{"formula": "Ra₃Ge₄P₆", "sg": "P2₁/m", "xc": "DFT (r2SCAN)", "shear modulus of elasticity [GPa]": 30, "modulus of elasticity [GPa]": 73.7}
{"formula": "BaCu₅As₃", "sg": "Cmcm", "xc": "DFT (r2SCAN)", "shear modulus of elasticity [GPa]": 38, "modulus of elasticity [GPa]": 100}
{"formula": "Cu3Ru4O12", "sg": "Im-3", "xc": "DFT (r2SCAN)", "shear modulus of elasticity [GPa]": 109, "modulus of elasticity [GPa]": 284}
{"formula": "ScVMo", "sg": "Imma", "xc": "DFT (r2SCAN)", "shear modulus of elasticity [GPa]": 33, "modulus of elasticity [GPa]": 92}
{"formula": "Mn₂Al₃", "sg": "P4₁32", "xc": "DFT (r2SCAN)", "shear modulus of elasticity [GPa]": 62, "modulus of elasticity [GPa]": 149}
{"formula": "RbSnS₃", "sg": "P1̄", "xc": "r2SCAN+rVV10", "shear modulus of elasticity [GPa]": 10, "modulus of elasticity [GPa]": 27}
{"formula": "TiGeO3", "sg": "R-3", "xc": "r2SCAN+U+rVV10", "shear modulus of elasticity [GPa]": 29, "modulus of elasticity [GPa]": 73}
{"formula": "Mg₈PdPt₂", "sg": "Immm", "xc": "DFT (r2SCAN)", "shear modulus of elasticity [GPa]": 32, "modulus of elasticity [GPa]": 84}
{"formula": "PdInSb", "sg": "F4̄3m", "xc": "r2SCAN+rVV10", "shear modulus of elasticity [GPa]": 23, "modulus of elasticity [GPa]": 64}
{"formula": "Th₂SiN₂", "sg": "I4/mmm", "xc": "DFT (r2SCAN)", "shear modulus of elasticity [GPa]": 30, "modulus of elasticity [GPa]": 79}
{"formula": "Co4Pd3", "sg": "I4/mmm", "xc": "DFT (r2SCAN)", "shear modulus of elasticity [GPa]": 84, "modulus of elasticity [GPa]": 219}
{"formula": "Ta3Nb2B6", "sg": "Cmmm", "xc": "DFT (r2SCAN)", "shear modulus of elasticity [GPa]": 224, "modulus of elasticity [GPa]": 536}
{"formula": "Tm₂Ni₂Cd₃", "sg": "Cmmm", "xc": "DFT (r2SCAN)", "shear modulus of elasticity [GPa]": 26, "modulus of elasticity [GPa]": 70}
{"formula": "PrFeCo₄", "sg": "P6̄m2", "xc": "DFT (r2SCAN)", "shear modulus of elasticity [GPa]": 47, "modulus of elasticity [GPa]": 126}
{"formula": "CaPbN₂", "sg": "P4̄m2", "case": "spin polarisation off", "xc": "DFT (r2SCAN)", "shear modulus of elasticity [GPa]": 22.1, "modulus of elasticity [GPa]": 61.5}
{"formula": "BaCo2Ge2", "sg": "I4/mmm", "xc": "DFT-PBEsol", "shear modulus of elasticity [GPa]": 43, "modulus of elasticity [GPa]": 108}
{"formula": "Mg2GeSiN4", "sg": "Pc", "xc": "r2SCAN+rVV10", "shear modulus of elasticity [GPa]": 101, "modulus of elasticity [GPa]": 255}
{"formula": "AlAsO₃", "sg": "R3̄", "xc": "DFT (r2SCAN)", "shear modulus of elasticity [GPa]": 31, "modulus of elasticity [GPa]": 74}
{"formula": "ZrTi₅N₆", "sg": "C2/m", "xc": "DFT (r2SCAN)", "shear modulus of elasticity [GPa]": 182, "modulus of elasticity [GPa]": 450}
{"formula": "MgHg₂Cd₂Te₅", "sg": "I4̄m2", "xc": "r2SCAN+rVV10", "shear modulus of elasticity [GPa]": 13, "modulus of elasticity [GPa]": 36}
{"formula": "ErPt₃Ga₂", "sg": "P6₃/mmc", "xc": "DFT (r2SCAN)", "shear modulus of elasticity [GPa]": 62, "modulus of elasticity [GPa]": 165}
{"formula": "CdZnTeSe", "sg": "R3m", "xc": "r2SCAN+rVV10", "shear modulus of elasticity [GPa]": 19, "modulus of elasticity [GPa]": 51}
{"formula": "Ag₂CdSiS₄", "sg": "Pmn2₁", "xc": "r2SCAN+rVV10", "shear modulus of elasticity [GPa]": 15, "modulus of elasticity [GPa]": 42}
{"formula": "ZrFe₆Sn₆", "sg": "P6/mmm", "xc": "DFT (r2SCAN)", "shear modulus of elasticity [GPa]": 67, "modulus of elasticity [GPa]": 168}
{"formula": "NaCl-type TmN", "xc": "DFT (r2SCAN)", "shear modulus of elasticity [GPa]": 149, "modulus of elasticity [GPa]": 354}
{"formula": "AgAlSeS", "sg": "Cc", "xc": "DFT (r2SCAN)", "shear modulus of elasticity [GPa]": 19, "modulus of elasticity [GPa]": 52}
{"formula": "SrCaGe", "sg": "Pnma", "xc": "DFT (r2SCAN)", "shear modulus of elasticity [GPa]": 24, "modulus of elasticity [GPa]": 60}
{"formula": "cupromolybdite (Cu₃Mo₂O₉)", "xc": "DFT (r2SCAN)", "shear modulus of elasticity [GPa]": 29, "modulus of elasticity [GPa]": 75}
{"formula": "BiSc(BO3)2", "sg": "R-3", "xc": "DFT (r2SCAN)", "shear modulus of elasticity [GPa]": 64, "modulus of elasticity [GPa]": 168}
{"formula": "Y₃GaN", "sg": "Pm3̄m", "xc": "DFT (r2SCAN)", "shear modulus of elasticity [GPa]": 71, "modulus of elasticity [GPa]": 171}
{"formula": "Sc₄SnS₂", "sg": "Cmcm", "xc": "DFT (r2SCAN)", "shear modulus of elasticity [GPa]": 45, "modulus of elasticity [GPa]": 116}
{"formula": "Sr2Ta2O7", "sg": "Cmcm", "xc": "DFT (r2SCAN)", "shear modulus of elasticity [GPa]": 77, "modulus of elasticity [GPa]": 195}